DFT results

| formula | symmetry | system | functional | remark | result |
|---|---|---|---|---|---|
| (110)-oriented silicon with hydrogen surface termination outside the reaction site | - | band of the bend of SiH bonded to three Si (2 modes per cell) at the reacting site after the step SiH3* → SiH* + H2(g) (at two bonded surface atoms (Si-SiH3 and Si-H)), 1.3 nm² supercell | rev-vdW-DF2 | the product may have lower forms | intensity-weighted ⟨ν̃_harm⟩ 607 cm⁻¹ |
| α-quartz SiO2 | P3221 | vacancy of Si next to interstitial H, charge -3, C1 symmetry, local vibrational mode: the 3rd highest of 3, a bend or wag of H across its bond to O, in a phonon gap | RPBE at r²SCAN's lattice | its lab check passed, but had no case like this; may depend on the cell's size and k-points | harmonic frequency 1004 cm⁻¹ |
| hydroxylated m-HfO$_2$($\bar{1}$11) surface (OH coverage: 2.3 nm⁻² terminal, 2.3 nm⁻² bridging) | - | band of the antisymmetric C-F stretch of CF bonded to C and two F (mixed with the skeletal bend at C bonded to C and three F; the lower in wavenumber of 2 such; one mode per cell) at the reacting site after the step OH* + CF3COOH → O2CCF3* + H2O, 1.3 nm² supercell | r²SCAN+rVV10 | such values missed their lab check in r2SCAN+rVV10; the product may have lower forms | harmonic vibrational frequency 1133 cm⁻¹; harmonic wavenumber ν̃ of the deuterated analogue (D instead of H) 1132 cm⁻¹ |
| (0001) surface of β-Si$_3$N$_4$ bearing 6.0 NH$_2$ and 6.0 NH per square nanometer | - | gain peak (mostly the antisymmetric N-H stretch of weakly hydrogen-bonded NH2 bonded to Si) in the infrared difference spectrum (after less before, reacting groups only, field normal to the surface, 20 cm-1 line width) of the step N-H* + Hf(MeCp)2Me(OMe) → N-Hf(MeCp)2(OMe)* + CH4, 1.5 nm² supercell | r²SCAN+rVV10 | such values missed their lab check in r2SCAN+rVV10; the product may have lower forms | harmonic vibrational frequency 3595 cm⁻¹ |
| α-aluminium oxide | - | pair made of H at an interstitial site and substitutional Si on the Al site, charge -1, C3 symmetry, local vibrational mode: the highest of 2, mainly a stretch of Si-H | PBEsol at r²SCAN's lattice | rough, as the stretch pulls hard on its neighbours | harmonic frequency 2681 cm⁻¹ |